Calculated properties

## Ta2Nb5Pt [I4/mmm]
r2SCAN results
remark: metallic, and in good metals electrons carry most of the heat
ratio of bulk modulus to shear modulus: 2.73
longitudinal sound velocity: 5.00 km/s
sound velocity vT (shear mode): 2.48 km/s
mean sound speed: 2.78 km/s
Debye temperature: 319 K
κL,min: 0.82 W/m·K

## Nb2Pd9Te [P4/mmm]
r2SCAN results
average Bader volume of Nb: 12.7 Å^3
average Bader volume of Pd: 16.1 Å^3
average Bader volume of Te: 21.3 Å^3

## TaTe4I [P-1]
r2SCAN+rVV10 results
bandgap pressure coefficient αP: -24.3 meV/GPa
calculated bandgap volume deformation potential αV: 0.47 eV
calculated rate of change of the minimum vertical gap with the natural logarithm of volume: 0.31 eV
modulus of hydrostatic compression: 19.2 GPa

## Hf6MnZn5 [Immm]
r2SCAN results
g(EF): 0.39 per eV per atom